Calculated properties

According to PW91, FePt2 [I4/mmm] (fixed FeNi2 cell) has a magnetic moment per atom of 0.83 μB/atom.
At the LAK level, MnFe2PdNi8 [P4mm] (+1.5% [001] uniaxial strain) shows a magnetic moment per atom of 1.37 μB/atom.